{"compound": "BaFeBP2O9", "space_group": "P-1", "method": "r²SCAN+U", "barium electric field gradient (Vzz) [×10²¹ V/m²]": 7.32, "Ba-site field-gradient asymmetry parameter": 0.77, "abs(CQ) for Ba [MHz]": 41.8, "highest Ba NQR frequency [MHz]": 22.9, "iron electric field gradient (Vzz) [×10²¹ V/m²]": -12.0, "Fe-site field-gradient asymmetry parameter": 0.12}